r2SCAN run on Al₂In₃Sb₅ (100) surface (I4̄m2, tetragonal), 6.8 Å thick finished: computed Eg^dir = 0.729 eV
SCAN run on YSc2AlN4 (R-3m), neutral N vacancy (next to 3 Sc and 3 Y), 32-atom cell, from the pure elements (remark: doubtful: it includes the strain energy of another functional's geometry) finished: E_form = 4.3 eV
r²SCAN+D3(BJ) run on Bi2Sb4SeTe8 (Cm), sheet, 1 layer (remark: doubtful) finished: E_vac − E_CBM = 4.2 eV
r2SCAN run on NpOSe (P4/nmm, tetragonal), Sb-on-Se substitution, on 1 of 8 sublattice sites finished: total magnetic moment per cell = 26.98 μ_B, maximum local spin moment = 3.027 μ_B
r2SCAN run on Mn₂B (100) surface (I4/mcm, tetragonal), 10.0 Å thick (remark: doubtful) finished: electron work function = 3.5 eV
MACE-MPA-0 (machine-learned potential) run on Cd4MgZn3O8 (P1) finished: E_form = -1.5 eV/atom
r2SCAN run on SnCsS₃ (110) surface (P1̄, triclinic), 7.2 Å thick finished: γ_surf = 0.2 J/m2
PBEsol run on ScHf2Co4Si4 (C2/m), Ti substituting for Hf, 1 in 6 finished: mean density of states in a window of roughly ±0.4 eV centred on EF = 0.634 states/eV per atom
r2SCAN run on MoCu3Se4 (P-43m) finished: mean density of states in a window of roughly ±0.4 eV centred on EF = 0.723 states/eV per atom
r2SCAN run on BaCa3Pd (Pm-3m) finished: unit-cell edge length a = 5.796 Å
r²SCAN+SOC run on Bi2O2Se (I4/mmm) finished: computed largest Eg near the Fermi energy = 0.580 eV, computed E_gap (HOMO-LUMO) = 0.580 eV
HSE06 run on Ga₇As₆Sb (Cm, monoclinic) finished: computed largest Eg near the Fermi energy = 0.439 eV, computed E_gap (HOMO-LUMO) = 0.439 eV
r2SCAN run on PtLaSi₂ (Cmcm, orthorhombic), neutral Si-site vacancy (3-fold site), 32-atom host supercell, chemical potentials taken from the elemental phases finished: E_form = 1.7 eV
r²SCAN+D3(BJ)-ATM run on AlInAg₂Sc₄ (101̄0) surface (R3̄m, rhombohedral), 5.6 Å thick finished: mean density of states in a window of roughly ±0.2 eV centred on EF = 0.836 states/eV per atom
HSE06 run on Al₄GaPAs₄ (100) surface (Imm2, orthorhombic), 8.0 Å thick finished: γ_surf = 0.8 J/m2
PBEsol run on InCo₄O₈ (001) surface (F4̄3m, cubic), 12.2 Å thick (remark: doubtful) finished: γ_surf = 0.8 J/m2